Calculated properties

Compound	Case	Functional	Remark	Result
a-InGaZnO (In:Ga:Zn = 2:1:2)	O atom (bonded to 3 In and 1 Zn at 2.07 to 2.20 Å), melt-quench model no. 3, without defects	r2SCAN with semicore states	such values missed their lab check; a learned potential made the glass	¹⁷O QCC (C_Q) -2.13 MHz
amorphous InGaZnO₄ cooled from the melt at 270 K/ps	O atom (bonded to 3 In; 3.78 Å from the defect) at an O vacancy (charge 0; the missing O was bonded to 2 In and 1 Ga; nearest metals Ga at 1.7 Å, In at 2.0 Å, In at 2.5 Å, Zn at 2.9 Å and In at 3.0 Å)	r2SCAN	such values missed their lab check; a learned potential made the glass	¹⁷O QCC (C_Q) 4.63 MHz; η (EFG) 0.35
a-InGaZnO (In:Ga:Zn = 2:3:1)	O atom (bonded to 1 In and 2 Ga; 1.86 Å from the defect) at interstitial H (charge +1; as a hydroxyl; nearest metals Ga at 2.6 Å, In at 2.6 Å, Ga at 2.7 Å, In at 2.8 Å and In at 3.0 Å)	r2SCAN	such values missed their lab check; a learned potential made the glass; the sign means little, as η is near 1	¹⁷O QCC (C_Q) -4.12 MHz; η (EFG) 1
a-InGaZnO (In:Ga:Zn = 4:2:3)	O atom (bonded to 2 In, 1 Ga and 1 Zn; to 2 In and 1 Zn without the defect; 2.56 Å from the defect) at an O vacancy holding one H (charge -1; as H on metal; the missing O was bonded to 2 In and 1 Ga; nearest metals Ga at 1.7 Å, In at 2.1 Å, Zn at 2.7 Å, In at 3.4 Å and Zn at 3.5 Å)	r2SCAN	such values missed their lab check; a learned potential made the glass; it may ionize in a larger cell; metals trap two of the electrons, and in HSE06 such forms are almost never as stable as charge +1; includes a lasting rearrangement of the glass	¹⁷O QCC (C_Q) -2.94 MHz; η (EFG) 0.85
indium gallium oxide (amorphous, 1 In per 5 Ga)	O atom (bonded to 3 Ga at 1.85 to 1.89 Å), melt-quench model no. 2, without defects	HSE06 on r2SCAN geometries	such values missed their lab check; a learned potential made the glass	¹⁷O QCC (C_Q) 4.78 MHz
a-InGaZnO (In:Ga:Zn = 5:1:3)	O atom (bonded to 2 In and 1 Ga; 2.66 Å from the defect) at an O vacancy holding one H (charge +1; as H on metal; the missing O was bonded to 3 In and 1 Ga; nearest metals Ga at 1.8 Å, In at 2.2 Å, In at 2.3 Å, In at 2.3 Å and In at 3.4 Å)	HSE06 on r2SCAN geometries	such values missed their lab check; a learned potential made the glass	¹⁷O QCC (C_Q) 3.82 MHz
non-crystalline In₂O₃	O atom (bonded to 3 In at 2.08 to 2.10 Å), melt-quench model no. 1, without defects	LAK on r2SCAN geometries	such values missed their lab check; a learned potential made the glass	¹⁷O QCC (C_Q) -2.04 MHz
amorphous In-Ga-Zn oxide (In:Ga:Zn = 1:1:2)	O atom (bonded to 1 In, 1 Ga and 1 Zn at 1.85 to 2.15 Å), defect-free, quenched sample 6	HSE06 on r2SCAN geometries	such values missed their lab check; a learned potential made the glass	¹⁷O QCC (C_Q) 6.89 MHz
a-InGaZnO (In:Ga:Zn = 2:1:3)	O atom (neighbours Ga at 1.79 Å (which has 4 O), In at 2.13 Å (5 O), In at 2.17 Å (4 O); 2.68 Å from the defect) at an O vacancy (charge 0; the missing O was bonded to 1 In, 2 Ga and 1 Zn; nearest metals Ga at 1.5 Å, In at 1.9 Å, Zn at 2.0 Å, Ga at 2.4 Å and In at 3.2 Å)	LAK on r2SCAN geometries	such values missed their lab check; a learned potential made the glass	¹⁷O QCC (C_Q) 4.69 MHz; η (EFG) 0.67
a-InGaZnO (In:Ga:Zn = 3:1:2)	O atom (bonded to 1 In, 1 Ga and 1 Zn; 3.79 Å from the defect) at an O vacancy holding one H (charge +1; as H on metal; the missing O was bonded to 1 In and 3 Zn; nearest metals Zn at 2.0 Å, In at 2.1 Å, Zn at 2.4 Å, Zn at 2.5 Å and Zn at 3.4 Å)	HSE06 on r2SCAN geometries	such values missed their lab check; a learned potential made the glass	¹⁷O QCC (C_Q) 4.90 MHz
a-InGaZnO (In:Ga:Zn = 2:2:1)	O atom (bonded to 1 In, 1 Ga and 1 Zn at 1.82 to 2.09 Å), melt-quench model no. 5, without defects	LAK on r2SCAN geometries	such values missed their lab check; a learned potential made the glass	¹⁷O QCC (C_Q) 4.60 MHz
a-InGaZnO (In:Ga:Zn = 5:1:6)	O atom (bonded to 3 In and 1 Zn at 2.01 to 2.32 Å), melt-quench model no. 4, without defects	r2SCAN	such values missed their lab check; a learned potential made the glass	¹⁷O QCC (C_Q) 3.81 MHz; η (EFG) 0.52
a-InGaZnO (In:Ga:Zn = 1:3:2)	O atom (bonded to 1 In and 2 Ga; 2.88 Å from the defect) at interstitial H (charge -1; as H on metal; nearest metals In at 1.7 Å, Zn at 1.9 Å, Ga at 2.3 Å, Ga at 2.9 Å and In at 3.3 Å)	HSE06 on r2SCAN geometries	such values missed their lab check; a learned potential made the glass; usually not the lowest form at this charge	¹⁷O QCC (C_Q) 3.50 MHz
a-InGaZnO (In:Ga:Zn = 1:1:4)	O atom (bonded to 1 In and 3 Zn; 3.35 Å from the defect) at an O vacancy (charge +2; the missing O was bonded to 1 In, 1 Ga and 2 Zn; nearest metals Zn at 1.7 Å, Zn at 2.1 Å, Ga at 2.3 Å, In at 2.7 Å and Zn at 3.1 Å)	LAK on r2SCAN geometries	such values missed their lab check; a learned potential made the glass	¹⁷O QCC (C_Q) -2.22 MHz
indium gallium oxide (amorphous, 1 In per 1 Ga)	O atom (bonded to 2 In and 1 Ga; 2.03 Å from the defect) at interstitial H (charge +1; as a hydroxyl; nearest metals In at 2.7 Å, In at 2.7 Å, In at 2.9 Å, Ga at 2.9 Å and In at 3.0 Å)	r2SCAN	such values missed their lab check; a learned potential made the glass; the sign means little, as η is near 1	¹⁷O QCC (C_Q) -3.73 MHz; η (EFG) 0.91
indium zinc oxide (amorphous, 1 In per 3 Zn)	O atom (bonded to 1 In and 3 Zn; 3.02 Å from the defect) at an O vacancy holding two H (charge 0; as two H on metals; the missing O was bonded to 1 In and 3 Zn; nearest metals Zn at 2.1 Å, Zn at 2.1 Å, Zn at 2.3 Å, In at 2.3 Å and Zn at 3.2 Å)	r2SCAN	such values missed their lab check; a learned potential made the glass	¹⁷O QCC (C_Q) -1.30 MHz; η (EFG) 0.81
non-crystalline Ga₂O₃	O atom (bonded to 3 Ga; 3.11 Å from the defect) at interstitial H (charge -1; as a hydroxyl; nearest metals Ga at 2.4 Å, Ga at 2.4 Å, Ga at 2.8 Å, Ga at 3.0 Å and Ga at 3.3 Å)	r2SCAN	such values missed their lab check; a learned potential made the glass; metals trap two of the electrons, and in HSE06 such forms are almost never as stable as charge +1; includes a lasting rearrangement of the glass	¹⁷O QCC (C_Q) 5.02 MHz; η (EFG) 0.67
a-InGaZnO (In:Ga:Zn = 4:1:1)	O atom (bonded to 2 In and 1 Ga; 3.66 Å from the defect) at an O vacancy (charge 0; the missing O was bonded to 3 In and 1 Ga; nearest metals Ga at 1.5 Å, In at 1.8 Å, In at 2.3 Å, In at 2.8 Å and In at 3.8 Å)	HSE06 on r2SCAN geometries	such values missed their lab check; a learned potential made the glass	¹⁷O QCC (C_Q) 5.03 MHz
indium zinc oxide (amorphous, 1 In per 5 Zn)	O atom (bonded to 1 In and 3 Zn; 3.96 Å from the defect) at an O vacancy holding one H (charge +1; as H on metal; the missing O was bonded to 4 Zn; nearest metals Zn at 1.8 Å, Zn at 1.8 Å, Zn at 2.4 Å, Zn at 2.9 Å and Zn at 3.1 Å)	r2SCAN	such values missed their lab check; a learned potential made the glass	¹⁷O QCC (C_Q) 2.88 MHz; η (EFG) 0.64
a-InGaZnO (In:Ga:Zn = 1:2:1)	O atom (bonded to 1 Ga and 2 Zn; 3.48 Å from the defect) at an O vacancy holding two H (charge 0; as two H on metals; the missing O was bonded to 1 In, 2 Ga and 1 Zn; nearest metals Zn at 1.9 Å, Ga at 2.0 Å, In at 2.2 Å, Ga at 3.0 Å and Ga at 3.2 Å)	HSE06 on r2SCAN geometries	such values missed their lab check; a learned potential made the glass; includes a lasting rearrangement of the glass	¹⁷O QCC (C_Q) 3.53 MHz
indium zinc oxide (amorphous, 1 In per 1 Zn)	O atom (bonded to 3 In; to 4 In without the defect; 2.46 Å from the defect) at an O vacancy holding two H (charge +2; as one H on metal and a hydroxyl; the missing O was bonded to 4 In; nearest metals In at 2.0 Å, In at 2.1 Å, In at 2.4 Å, In at 2.6 Å and In at 3.5 Å)	r2SCAN	such values missed their lab check; a learned potential made the glass	¹⁷O QCC (C_Q) 4.49 MHz; η (EFG) 0.39
indium gallium oxide (amorphous, 2 In per 1 Ga)	O atom (bonded to 3 In; 2.67 Å from the defect) at an O vacancy holding two H (charge +2; as one H on metal and a hydroxyl; the missing O was bonded to 3 In and 1 Ga; nearest metals In at 2.1 Å, Ga at 2.1 Å, In at 2.4 Å, In at 2.6 Å and In at 3.3 Å)	LAK on r2SCAN geometries	such values missed their lab check; a learned potential made the glass	¹⁷O QCC (C_Q) 4.36 MHz
a-InGaZnO (In:Ga:Zn = 1:3:6)	O atom (bonded to 1 In and 3 Zn; 3.92 Å from the defect) at interstitial H (charge +1; as a hydroxyl; nearest metals Ga at 2.4 Å, Zn at 2.4 Å, Zn at 2.6 Å, Ga at 3.2 Å and Zn at 3.4 Å)	LAK on r2SCAN geometries	such values missed their lab check; a learned potential made the glass	¹⁷O QCC (C_Q) 3.20 MHz
a-InGaZnO (In:Ga:Zn = 2:1:1)	O atom (bonded to 3 In and 1 Ga; 3.45 Å from the defect) at an O vacancy holding two H (charge +2; as one H on metal and a hydroxyl; the missing O was bonded to 2 In and 2 Zn; nearest metals Zn at 1.9 Å, In at 2.2 Å, In at 2.2 Å, Zn at 2.6 Å and Zn at 3.5 Å)	r2SCAN	such values missed their lab check; a learned potential made the glass	¹⁷O QCC (C_Q) -3.15 MHz; η (EFG) 0.14
a-InGaZnO (In:Ga:Zn = 10:1:1)	O atom (bonded to 3 In and 1 Zn; 3.64 Å from the defect) at interstitial H (charge +1; as a hydroxyl; nearest metals In at 2.5 Å, In at 2.7 Å, Zn at 2.7 Å, In at 2.9 Å and In at 3.1 Å)	HSE06 on r2SCAN geometries	such values missed their lab check; a learned potential made the glass	¹⁷O QCC (C_Q) -3.26 MHz
amorphous In-Ga oxide (In:Ga = 3:1)	O atom (bonded to 3 In and 1 Ga at 1.93 to 2.30 Å), defect-free, quenched sample 1	r2SCAN	such values missed their lab check; a learned potential made the glass	¹⁷O QCC (C_Q) 2.58 MHz; η (EFG) 0.49